Q: What does HSE06+D3(BJ) give for P substituting for S (site 1 of 7) in Hf3ZrS7Se (space group P3m1) (1 in 28)?
A: The calculated widest gap near the Fermi level is 1.243 eV and the calculated gap between filled and empty levels is 0.000 eV.